Simulation summary

Crystal & Symmetry & Method & Enthalpy of formation [eV per atom] \\
\hline
ordered CaTe0.25Se0.75 & #221 & DFT (LDA) & -2.00 \\